DFT results

Formula  Space group  Method  Lattice constant a [Å]  Lattice constant c [Å]  Density [g/cm³]  Mean distance to the nearest neighbour [Å]
ordered SnS$_{0.25}$Se$_{1.75}$  P3m1  rev-vdW-DF2  3.843  24.25  5.673  2.724